Calculated properties

Q: What does DFT (r2SCAN) give for SrMnGe3 in P6_3/mmc, No. 194?
A: The reflectance (450 nm) is 54 %, the reflectance (550 nm) is 57 %, the reflectance (633 nm) is 55 % and the reflectance (650 nm) is 56 %.

Task: estimate the DFT (r2SCAN) result for HfPd8Sb2 in Immm, No. 71.
Answer: electrons per atom (filled shells, Hf 5d) 2.7, band centre from the Fermi level (filled shells, Hf 5d) -3.36 eV, electrons per atom (filled shells, Pd 4d) 9.3, band centre from the Fermi level (filled shells, Pd 4d) -3.34 eV, electrons per atom (filled shells, Sb 5s) 1.6 and band centre from the Fermi level (filled shells, Sb 5s) -10.39 eV

Q: What does r2SCAN shifted to the HSE06 gap + spin-orbit coupling give for Zr2Ni2InBi in I-42d, No. 122?
A: The calculated onset above band gap is 0.21 eV, the onset of direct absorption at 10 per μm is 1.21 eV, the direct absorption at 589 nm is 46 per μm and the efficiency of an ideal solar cell 0.5 μm thick by direct absorption is 12.7 %.

Task: estimate the DFT (r2SCAN) result for V3Cu2 in I4/mmm, No. 139.
Answer: resistivity times mean free path along worst axis 23.7 ×10⁻¹⁶ Ω m²

Q: What does DFT (r2SCAN) give for La6IrPd3 in P21/c?
A: The electrons per atom (filled shells, La 5d) is 2.0, the band centre from the Fermi level (filled shells, La 5d) is -2.01 eV, the electrons per atom (filled shells, La 4f) is 0.2, the band centre from the Fermi level (filled shells, La 4f) is -2.30 eV, the electrons per atom (filled shells, Ir 5d) is 7.9 and the band centre from the Fermi level (filled shells, Ir 5d) is -3.09 eV.

Task: estimate the DFT (r2SCAN) result for Na2MnTi2Se6 in C2/m, No. 12.
Answer: hole mass (along b) 0.27 m_e, hole mass (along a) 0.59 m_e and hole mass (normal to the ab plane) 20 m_e

Q: What does r2SCAN+U shifted to the HSE06 gap give for CaMg14NiO16 in Pmmm?
A: The refractive index at 589 nm (along a) is 1.75, the refractive index at 589 nm (along b) is 1.73 and the refractive index at 589 nm (along c) is 1.73.

Task: estimate the r2SCAN+rVV10 result for C16H13BrO2 in P21.
Answer: electrons per atom (filled shells, C 2p) 2.8, band centre from the valence band top (filled shells, C 2p) -4.88 eV, electrons per atom (filled shells, H 1s) 0.7, band centre from the valence band top (filled shells, H 1s) -5.83 eV, electrons per atom (filled shells, O 2p) 4.5 and band centre from the valence band top (filled shells, O 2p) -4.65 eV

Task: estimate the DFT (r2SCAN) result for Ba2Pt3AgZn4 in P-4m2, No. 115.
Answer: field gradient Vzz (Ba) 2.63 ×10²¹ V/m², field gradient's asymmetry (Ba) 0.62, quadrupole coupling size (Ba) 15.0 MHz, highest NQR line (Ba) 7.97 MHz, field gradient Vzz (Ag) 12.7 ×10²¹ V/m² and field gradient's asymmetry (Ag) 0.00

Q: What does hybrid DFT (HSE06) give for ordered SnTe0.8Se0.2 in I4/mmm, No. 139?
A: The calculated band gap with spin-orbit coupling is 0.11 eV.

Q: What does DFT (r2SCAN) give for silver hexafluorotantalate in R-3, No. 148?
A: The field gradient Vzz (Ag) is -2.54 ×10²¹ V/m², the field gradient's asymmetry (Ag) is 0.00, the field gradient Vzz (Ta) is -3.01 ×10²¹ V/m², the field gradient's asymmetry (Ta) is 0.00, the quadrupole coupling size (Ta) is 231 MHz and the highest NQR line (Ta) is 49.5 MHz.

Q: What does r2SCAN+rVV10 give for SrCaZnBi2 in Cmc2_1, No. 36?
A: The bulk over shear modulus is 1.54, the longitudinal sound speed is 3.27 km/s, the transverse sound speed is 1.93 km/s, the mean sound speed is 2.14 km/s, the Debye temperature is 203 K and the minimum lattice thermal conductivity is 0.40 W/(m K).

Q: What does r2SCAN+U+rVV10 give for Rb2WBr6 in C2/m, No. 12?
A: The electron density of states mass is 3.5 m_e, the effective density of conduction states at 300 K is 1.6e+20 per cm³, the distance to the next conduction band of its spin is 0.99 eV, the hole mass is 3.4 m_e, the hole density of states mass is 2.9 m_e and the effective density of valence states at 300 K is 1.2e+20 per cm³.

Task: estimate the DFT (r2SCAN) result for Zr3AlN in Cmcm, No. 63.
Answer: interband ε2 (3 eV) 12 and interband ε2 (5 eV) 6.8

Q: What does DFT (r2SCAN) give for BaMg2Zn9 in R-3m, No. 166?
A: The plasma frequency is 4.60 eV, the rms Fermi velocity is 7.48 ×10⁵ m/s, the resistivity times mean free path is 18.7 ×10⁻¹⁶ Ω m², the lowest plasma frequency is 3.87 eV, the highest plasma frequency is 4.93 eV and the resistivity times mean free path along best axis is 16.4 ×10⁻¹⁶ Ω m².

Q: What does DFT (r2SCAN) give for La3Ni in Cmcm, No. 63?
A: The resistivity times mean free path along worst axis is 24.3 ×10⁻¹⁶ Ω m² and the spin polarisation of current is -3 %.

Task: estimate the DFT (r2SCAN) result for YNiIrGe2 in P4/nmm, No. 129.
Answer: nearest neighbours (Ni–Ge) 2.31 Å, nearest neighbours (Ir–Ge) 2.48 Å and nearest neighbours (Y–Ge) 3.12 Å

Task: estimate the r2SCAN+rVV10 result for C16H14MnN3O4 in P-1.
Answer: mean Bader charge (N) -1.31 e, mean Bader charge (H) 0.09 e, mean Bader charge (Mn) 1.29 e, mean Bader charge (C) 0.39 e and mean Bader charge (O) -1.22 e

Q: What does DFT (r2SCAN) give for CuGa3 in P4/mmm, No. 123?
A: The reflectance (450 nm) is 88 %, the reflectance (550 nm) is 86 %, the reflectance (633 nm) is 87 % and the reflectance (650 nm) is 87 %.

Q: What does DFT (r2SCAN) give for LaPd6In in P4/mmm, No. 123?
A: The quadrupole coupling size (In) is 40.6 MHz and the highest NQR line (In) is 6.77 MHz.

Task: estimate the DFT (r2SCAN) result for HfTe3O8 in Ia-3, No. 206.
Answer: electrons per atom (filled shells, Hf 5d) 1.7, band centre from the valence band top (filled shells, Hf 5d) -3.38 eV, electrons per atom (filled shells, Te 5s) 1.4, band centre from the valence band top (filled shells, Te 5s) -7.77 eV, electrons per atom (filled shells, Te 5p) 1.9 and band centre from the valence band top (filled shells, Te 5p) -3.90 eV

Task: estimate the hybrid DFT (HSE06) result for Rb3KF6 in C2/m.
Answer: sizes of the largest moments within atomic spheres (F) 0.47 μB

Task: estimate the DFT (r2SCAN) result for HfZrCN in R3m, No. 160.
Answer: field gradient Vzz (Hf) 2.04 ×10²¹ V/m², field gradient's asymmetry (Hf) 0.00, quadrupole coupling size (Hf) 166 MHz, highest NQR line (Hf) 35.7 MHz, field gradient Vzz (Zr) -0.02 ×10²¹ V/m² and field gradient Vzz (C) 0.15 ×10²¹ V/m²

Task: estimate the DFT (r2SCAN) result for NiRh3Ga4 in Fmmm, No. 69.
Answer: interband ε2 (0.5 eV) 31, interband ε2 (0.75 eV) 24, interband ε2 (1 eV) 16, interband ε2 (1.25 eV) 14, interband ε2 (1.5 eV) 13 and interband ε2 (2 eV) 12

Task: estimate the r2SCAN+rVV10 shifted to the HSE06 gap result for Na2TlPbCl6 in R3, No. 146.
Answer: calculated onset above band gap 0.12 eV, onset of direct absorption at 10 per μm 0.92 eV, direct absorption at 589 nm 3.1 per μm and efficiency of an ideal solar cell 0.5 μm thick by direct absorption 9.1 %

Q: What does r2SCAN + spin-orbit coupling give for TlSr2Al2F11 in I4/mmm, No. 139?
A: The valence spin splitting is 0.00 meV, the valence spin splitting coefficient α is 0.00 eV Å, the conduction spin splitting is 0.00 meV and the conduction spin splitting coefficient α is 0.00 eV Å.

Task: estimate the r2SCAN+U shifted to the HSE06 gap result for WP4O12 in C2/m, No. 12.
Answer: refractive index at 589 nm (along b) 1.59, refractive index at 589 nm (at 36° from c) 1.59 and refractive index at 589 nm (at 22° from a) 1.72

Q: What does DFT (r2SCAN) give for V2NiRh in P4/mmm, No. 123?
A: The colour CIELAB (L*) is 85, the colour CIELAB (a*) is 0.00, the colour CIELAB (b*) is 3 and the colour CIELAB (C*) is 3.

Q: What does r2SCAN+U give for CaMn3Sn4O12 in Im-3, No. 204?
A: The energy above hull is 49 meV/atom, the density is 6.08 g/cm³ and the formation energy with spin-orbit coupling is -2.080 eV/atom.

Q: What does DFT (r2SCAN) give for dimanganese phosphide in P4/nmm, No. 129?
A: The net moment is 0.00 μB/atom.

Task: estimate the DFT (r2SCAN) result for the 119Sn Mössbauer effect in NbIrSn in F-43m, No. 216.
Answer: isomer shift against CaSnO3 or SnO2 (Sn) 1.36 mm/s and quadrupole splitting (Sn) 0.00 mm/s

Q: What does r2SCAN+U give for AgZnCoF6 in Cc, No. 9?
A: The gap slope with pressure is -80.2 meV/GPa, the calculated gap slope with log volume is 3.69 eV, the calculated least direct gap slope with log volume is 3.69 eV, the log moment slope with log volume is 0.14 and the hydrostatic bulk modulus is 46.1 GPa.